Computed values

formula & space group & system & theory & result \\
\hline
Pd3Ge & #194 & - & hybrid DFT (HSE06) & N(E) within ~0.2 eV of E_F 0.236 states/eV per atom \\
K2TaNbO6 & #8 & ε_[001] = +2%, uniaxial & DFT (r2SCAN) & volume per atom 12.9 Å3/atom \\